Simulation summary

r2SCAN predicts that neutral antisite Si on the Ge sublattice (site 6 of 7) in Ge$_{7}$Si (No. 6) (cell size N$_{atoms}$ = 32) has a mean outward NN displacement Δr around the defect of -0.040 Å and a largest host-atom relaxation distance of 0.041 Å.